First-principles data

Q: What does MACE-MPA-0 (machine-learned potential) give for a (100)-oriented surface of Ta8Pd [I4/mmm, no. 139] (d_slab = 4.8 Å)?
A: The surface formation energy is 2.82 J m-2.

Task: estimate the GW (G0W0@r²SCAN) result for a (11-20)-oriented surface of Sr2AsCl [R-3m, no. 166] (d_slab = 11.1 Å).
Answer: computed bandgap 2.05 eV

Q: What does DD-RSH-CAM give for S substituting for O (3-fold site) in Ca4Al6O13 [I-43m] (3.85% S)?
A: The computed largest Eg near the Fermi energy is 6.988 eV and the computed energy separation between the highest filled and lowest empty states is 6.988 eV.

Task: estimate the r2SCAN meta-GGA result for Sr3InO [Pm-3m, no. 221].
Answer: cell length a 5.203 Å